Computed values

Task: estimate the rev-vdW-DF2 result for the elementary step Ta(N(CH3)2)4(NH3)* → Ta(N(CH3)2)3(NH3)* + N(CH3)2* on the N-terminated ε-TaN(10-11) surface.
Answer: Ta-N distance in the transition state (breaking bond) 2.75 Å, magnitude of the transition state's imaginary frequency (rigid slab) 55 cm-1, net Bader charge on the adsorbate in the transition state 0.26 e and zero-point correction to the forward barrier -0.06 eV